C4H3O2N2I (P2_1, #4) by HSE06 -> theoretical E_g (direct) 4.14 eV, theoretical E_g (with SOC) 3.99 eV, theoretical minimum direct band gap with spin-orbit coupling 4.04 eV
Ba5Ru2O9Cl2 (P63/mmc) by HSE06 -> theoretical E_g (direct) 2.84 eV